Calculated properties

At the r2SCAN level, the (112) surface of Ti2TaGaH [P4/mmm] shows a surface energy γ of 2.12 J/m2.
According to r2SCAN+rVV10, the hexagonal Rb$_3$O(21$\bar{3}$0) surface [#193] has a surface energy γ of 0.10 J/m2.
According to r2SCAN+rVV10, the orthorhombic RbBaAsSe$_4$(210) surface [#62] has a surface energy γ of 0.26 J/m2.
At the r2SCAN level, the (0001) surface of Pd5SbTe4 [R-3m] shows a surface energy γ of 0.47 J/m2.
At the r2SCAN+rVV10 level, the monoclinic Sb$_4$As$_3$Se(10$\bar{2}$) surface [#6] shows a surface energy γ of 0.38 J/m2.
At the r2SCAN level, the cubic ScAu$_2$Sn(110) surface [#225] (remark: perhaps lowered by a distortion) shows a surface energy γ of 0.79 J/m2.
According to r2SCAN+rVV10, the (100) surface of Tl2Ag2TeS [P21/m] has a surface energy γ of 0.36 J/m2.
At the r2SCAN level, the (311) surface of CuS [F-43m] shows a surface energy γ of 0.62 J/m2.
At the r2SCAN level, the tetragonal Li$_3$In$_2$GaTe$_6$(103) surface [#122] shows a surface energy γ of 0.36 J/m2.
At the r2SCAN level, the tetragonal Zn$_2$GaPN$_4$(101) surface [#82] (remark: may be polar) shows a surface energy γ of 2.32 J/m2.
According to r2SCAN, the rhombohedral Bi$_4$CuGeIr$_7$Te$_3$Se$_8$(01$\bar{1}$2) surface [#146] has a surface energy γ of 0.81 J/m2.
At the r2SCAN level, the triclinic Nb$_{12}$SnGe$_3$(1$\bar{1}$0) surface [#2] shows a surface energy γ of 1.68 J/m2.
At the r2SCAN level, the rhombohedral LiPaO$_3$(10$\bar{1}$4) surface [#161] shows a surface energy γ of 1.02 J/m2.
At the r2SCAN level, the orthorhombic Sc$_6$Au$_5$(100) surface [#71] shows a surface energy γ of 1.20 J/m2.
At the r2SCAN level, the hexagonal MnCo$_6$As$_4$(11$\bar{2}$1) surface [#187] shows a surface energy γ of 1.34 J/m2.
According to r2SCAN, the (221) surface of NbMo [Pm-3m] has a surface energy γ of 3.02 J/m2.